Simulation summary

rev-vdW-DF2 run on single W-for-Ti substitution 4.5 Å deep in the Si-terminated C49-TiSi2(021) slab, axes a < c < b (remark: the real surface would probably be partly covered by its own adatoms) finished: height of W above the clean surface's top atoms = -4.45 Å, displacement of W from the lattice site = 0.05 Å, distance from W to the nearest Si = 2.59 Å, Bader charge of W = 0.18 e, largest displacement of a host atom = 0.05 Å